Q: What does r²SCAN give for an O vacancy whose neighbors include 2 N in place of 2 O, near the interface of a-La2O3 on a-SiO2 (1.8 Å into the amorphous La2O3 from interface 1) (remark: one site in one model; a metastable level in HSE06; involves a charge at which two N have bonded as N2 or its anion; the defect moves or rebonds away from this site; includes a wider rearrangement of the stack; an unsure charge correction; the same calculation in HSE06 missed its lab check)?
A: The ε(+4/+3) − E_VBM, a-La2O3 is 1.84 eV and the ε(+3/+2) − E_VBM, a-La2O3 is 1.97 eV.